According to DFT-PBEsol, Nb<sub>2</sub>Mo<sub>2</sub>CN<sub>3</sub> in P3m1, #156 (remark: without LO-TO splitting) has a highest phonon wavenumber at q = 0 (without LO–TO splitting) of 698 1/cm.